DFT results

* Cl1 Tl1 in Fm-3m, no. 225: PBE shear modulus (Hill average) 7.05 GPa, Young's modulus (Hill average) 18.75 GPa, elastic constant C11 36.95 GPa, elastic constant C12 8.98 GPa, elastic constant C44 4.29 GPa [experimental value: Cl1 Tl1 (Pm-3m): shear modulus = 9.3 GPa, Young's modulus = 25 GPa]
* YN in Fm-3m, on the lattice of InN: PBE shear modulus (Hill average) 159.3 GPa, Young's modulus (Hill average) 398.0 GPa, elastic constant C11 556.5 GPa, elastic constant C12 119.1 GPa, elastic constant C44 128.5 GPa
* Cu2 Hf1 Mg1 Te4 in I-4, no. 82: PET-MAD-S 1.6 (machine-learned potential) shear modulus (Hill average) 10.58 GPa, Young's modulus (Hill average) 29.59 GPa, elastic constant C11 58.35 GPa, elastic constant C12 44.14 GPa, elastic constant C13 44.71 GPa, elastic constant C33 54.90 GPa
* Al1 Ga5 N6 in Cm, no. 8: SevenNet-l3i5 (machine-learned potential) shear modulus (Hill average) 97.50 GPa, Young's modulus (Hill average) 246.9 GPa, Poisson's ratio (Hill average) 0.266, Vickers hardness (empirical estimate) 14.72 GPa, longitudinal speed of sound in a polycrystal 7.449 km/s, transverse speed of sound in a polycrystal 4.206 km/s
* InGa7Se7S in P3m1: PET-OMAD-S+D3(BJ) (machine-learned potential) shear modulus (Hill average) 21.42 GPa, Young's modulus (Hill average) 54.20 GPa, elastic constant C11 92.34 GPa, elastic constant C12 29.02 GPa, elastic constant C13 14.38 GPa, elastic constant C33 58.84 GPa
* Cd1 F4 Sr1 in P4/mmm, no. 123: PET-MAD-S 1.6 (machine-learned potential) shear modulus (Hill average) 25.78 GPa, Young's modulus (Hill average) 70.61 GPa, elastic constant C11 135.6 GPa, elastic constant C12 74.87 GPa, elastic constant C13 59.16 GPa, elastic constant C33 153.3 GPa
* zinc blende HfC: PET-OMAD-S (machine-learned potential) shear modulus (Hill average) 42.56 GPa, Young's modulus (Hill average) 117.2 GPa, elastic constant C11 196.1 GPa, elastic constant C12 139.3 GPa, elastic constant C44 55.84 GPa, Poisson's ratio (Hill average) 0.377 [experimental value: HfC (cubic, Fm-3m): Poisson's ratio = 0.18; HfC (rock salt, Fm-3m): shear modulus = 179 GPa, Young's modulus = 424 GPa]
* Mn1 Ni2 Pt1 in Pmm2, no. 25: SevenNet-0 (machine-learned potential) shear modulus (Hill average) 56.41 GPa, Young's modulus (Hill average) 152.3 GPa